When B substituting for Si in La2Si3O9 (space group P63/m) (1 in 6) is calculated with PBE+D3 (remark: doubtful: it includes the strain energy of another functional's geometry), the energy of substitution is 2.96 eV. We ran PBE+D3(BJ) on a Cl dopant on a Se site (Cl_Se) (next to 3 W) in TaWSe₄ (space group #187) (biaxial ε_∥ = +0.5% on (0001), doping level 1/16) and found that its energy of substitution is 0.49 eV. When a S dopant on a Sb site (S_Sb) (site 2 of 2) in Ga₄Sb₃Bi (space group #115) (substitution level 1/12) is calculated with DFT (PBE) (remark: doubtful), the energy of substitution is -0.09 eV. We ran DFT-LDA on Cl substituting for O in LaOH (space group P4/nmm) (1 in 8) (remark: doubtful: it includes the strain energy of another functional's geometry) and found that its energy of substitution is 3.68 eV. We ran SevenNet-l3i5 (machine-learned potential) on Si substituting for Ga in GaTe (space group P-3m1) (1 in 18) and found that its energy of substitution is 0.87 eV. When a Li dopant on a Cd site (Li_Cd) in D019 MgCd₃ (substitution level 1/18) is calculated with PET-OMat-S (machine-learned potential), the energy of substitution is -0.50 eV. When a Sn dopant on an As site (Sn_As) in Al₂PAs (space group #160) (+1.2% biaxial strain in the (0001) plane (cubic {111}), 1 in 7 substituted) is calculated with DFT (PBEsol), the energy of substitution is 2.48 eV. We ran TPSS on a Ga dopant on a Sn site (Ga_Sn) in SnGeSiN₄ (space group #9) (substitution level 1/4) (remark: doubtful: it includes the strain energy of another functional's geometry) and found that its energy of substitution is -0.48 eV. We ran MACE-MPA-0 (machine-learned potential) on an O dopant on a N site (O_N) in GaN (space group #36) (biaxial ε_∥ = +1.5% on (112̄0), doping level 1/16) and found that its energy of substitution is -1.93 eV. We ran DFT (PBE) on Mg substituting for Fe in Fe2TeSO8F2 (space group C2) (1 in 4) (remark: doubtful: it includes the strain energy of another functional's geometry) and found that its energy of substitution is -2.01 eV. When a Se dopant on a Cl site (Se_Cl) in β-ZrNCl (substitution level 1/8) is calculated with DFT-LDA (remark: doubtful: it includes the strain energy of another functional's geometry), the energy of substitution is 3.10 eV. We ran DFT (PBE) on a Nb dopant on a Zr site (Nb_Zr) in HfSnZr₂O₆S₂ (space group #42) (substitution level 1/4) (remark: doubtful: it includes the strain energy of another functional's geometry) and found that its energy of substitution is 2.76 eV. We ran DFT (PBEsol) on a H dopant on an O site (H_O) in K₂NiO₂ (space group #139) (biaxial ε_∥ = -1% on (001), doping level 1/10) and found that its energy of substitution is 3.18 eV. We ran DFT (r2SCAN) on Bi substituting for Te in Cd4Se3Te (space group P4/mmm) (1 in 4) (remark: doubtful) and found that its energy of substitution is 1.53 eV. When a Zn dopant on a Pt site (Zn_Pt) in Fe₄PtNi₃ (space group #65) (substitution level 1/4) is calculated with DFT (PBE), the energy of substitution is 0.53 eV. When a N dopant on a C site (N_C) in Zr₂CSn MAX phase (substitution level 1/8) is calculated with PET-MAD-S 1.6 (machine-learned potential), the energy of substitution is -1.59 eV. We ran DFT (PBE) on a Ba dopant on a K site (Ba_K) (10-fold site) in K₄CdAs₂ (space group #166) (substitution level 1/16) (remark: doubtful: it includes the strain energy of another functional's geometry) and found that its energy of substitution is -0.41 eV. We ran vdW-DF-C09 on an I dopant on a S site (I_S) (site 1 of 3) in Pt₄S₃Se₅ (space group #156) (substitution level 1/9) (remark: doubtful: it includes the strain energy of another functional's geometry) and found that its energy of substitution is 0.72 eV. When a Ga dopant on a Ti site (Ga_Ti) in HfTiO₄ (space group #18) (substitution level 1/4) is calculated with DFT (PBEsol), the energy of substitution is 5.95 eV. We ran MACE-MPA-0+D3(BJ) (machine-learned potential) on a N dopant on a S site (N_S) in Cs₄SnS₄ (space group #215) (substitution level 1/16) and found that its energy of substitution is 4.17 eV. We ran MACE-MPA-0 (machine-learned potential) on an Al dopant on a Ge site (Al_Ge) in a sheet of GeTiO₃ (substitution level 1/6) and found that its energy of substitution is -2.55 eV. When a Cu dopant on an Ag site (Cu_Ag) in LiPd₄AgAl₂ (space group #166) (substitution level 1/4) is calculated with PET-OMat-S (machine-learned potential), the energy of substitution is -0.39 eV. When a N dopant on an O site (N_O) (site 2 of 4) in RhPtO₄ (space group #156) (substitution level 1/16) is calculated with PBE+D3(BJ), the energy of substitution is 2.74 eV. We ran DFT (PBE) on a Pb dopant on an In site (Pb_In) in spinel CdIn₂O₄ (space group #227) (substitution level 1/8) (remark: doubtful) and found that its energy of substitution is 1.93 eV. When Sn substituting for Bi in LuBiAl2O6 (space group R3) (1 in 4) is calculated with DFT (PBE), the energy of substitution is 0.44 eV. We ran DFT (PBEsol) on a Sn dopant on a Sc site (Sn_Sc) in ScCu₂InO₄ (space group #164) (substitution level 1/4) (remark: doubtful: it includes the strain energy of another functional's geometry) and found that its energy of substitution is 6.48 eV. We ran PET-OMat-S (machine-learned potential) on an Al dopant on a Ga site (Al_Ga) in Ga₄AsN₃ (space group #215) (substitution level 1/16) and found that its energy of substitution is -1.32 eV. When an Al dopant on a Si site (Al_Si) (next to 2 Mo, 5 Si and 3 W) in WMoSi₄ (space group #11) (substitution level 1/16) is calculated with DFT (PBEsol), the energy of substitution is 0.34 eV. We ran DFT (PBEsol) on N substituting for O in RuO2 (space group P42/mnm) (1 in 16) and found that its energy of substitution is 2.32 eV. When an As dopant on a S site (As_S) (next to 4 Y) in KY₂CuS₄ (space group #63) (substitution level 1/16) is calculated with r2SCAN+D3(BJ) (remark: doubtful: it includes the strain energy of another functional's geometry), the energy of substitution is 3.03 eV. When a Se dopant on a P site (Se_P) (next to 1 Si and 3 Zn) in ZnSiP₂ (space group #160) (substitution level 1/14) is calculated with DFT (PBEsol), the energy of substitution is -0.33 eV. We ran SevenNet-l3i5 (machine-learned potential) on a Hf dopant on a Ta site (Hf_Ta) (3-fold site) in Ta₂Nb₂C₃ (space group #160) (substitution level 1/8) and found that its energy of substitution is -0.45 eV.